First-principles data

According to rev-vdW-DF2, Cs₂Li₂As in R3̄m, #166 has a density of 3.03 g/cm³, an energy above competing phases of 36 meV/atom and a states at Fermi level of 0.36 per eV per atom.
According to r2SCAN+rVV10, RbSbS₃ in P2₁, #4 has a density of 3.44 g/cm³, an energy above competing phases of 40 meV/atom and a cohesive energy of 3.23 eV/atom.
According to r²SCAN, Zr₂Rh₃Pd₃ in Pmmm, #47 has a density of 10.80 g/cm³, an energy above competing phases of 42 meV/atom, a cohesive energy of 5.76 eV/atom and a states at Fermi level of 0.77 per eV per atom.
According to r2SCAN+U, NaCu₃F₇ in C2/c, #15 has a density of 4.42 g/cm³ and an energy above competing phases of 5 meV/atom.
When Ca3Ga2N4 (C2/c) is measured, the density is 4.211 g/cm³ (α, monoclinic, X-ray density). At the r²SCAN level, Ca₃Ga₂N₄ in C2/c, #15 shows a density of 4.27 g/cm³, an energy above competing phases of -37 meV/atom and a cohesive energy of 4.38 eV/atom.
At the r²SCAN level, Eu3Si6O9N4 in P3 shows a density of 4.79 g/cm³, an energy above competing phases of 12 meV/atom and a cohesive energy of 6.19 eV/atom.
According to r²SCAN, SrMgCl₄ in I4₁/a, #88 has a density of 2.69 g/cm³, an energy above competing phases of 26 meV/atom and a cohesive energy of 3.93 eV/atom.
At the r2SCAN+rVV10 level, InGeTe₃ in P3̄1m, #162 shows a density of 5.94 g/cm³, an energy above competing phases of -25 meV/atom and a cohesive energy of 3.11 eV/atom.